Si, Cᵢ defect, charge +1, spin 1/2, about C2v symmetry, nucleus: Si with 4 Si at 2.34 to 2.36 Å, 3.29 Å from the atom with the most spin, mean of 4 alike by DFT-HSE06 => local spin population from Voronoi analysis 0.035 electrons, s-orbital spin population in the atom's PAW sphere 0.003 electrons, atomic p spin population ρp (PAW sphere) 0.014 electrons, integrated d spin density inside the atomic PAW sphere 0.001 electrons
4H-SiC, Oᵢ–Oᵢ center, 4H polytype, charge +1, spin 1/2, about Cs symmetry, nucleus: Si with 1 O at 1.71 Å and 3 C at 1.84 to 1.86 Å, 2.53 Å from the atom with the most spin by r2SCAN on HSE06 geometries (remark: this charge is never the stable one) => local spin population from Voronoi analysis 0.006 electrons
monoclinic HfO₂ (P2₁/c), Ru_Hf defect, charge +2, spin 1, about C1 symmetry, nucleus: Hf with 7 O at 2.03 to 2.23 Å, 3.43 Å from the atom with the most spin by r2SCAN on HSE06 geometries => local spin population from Voronoi analysis 0.002 electrons